Task: estimate the r2SCAN result for SrRhNiBiSb (P4/nmm) (sheared by +4.5% between the [100] and [001] axes).
Answer: calculated bandgap energy 0.0 eV